Fe5Si3 (P63/mcm) | BEEF-vdW | DOS within ~0.4 eV of EF 0.863 states/eV per atom | spin polarization P close to the Fermi level -38.13 % | highest spin moment of any atom 1.765 μ_B [expt.: ordered moment 1.05 μB (D8_8 (Mn5Si3 type), for Fe, 0 K, 4d site)]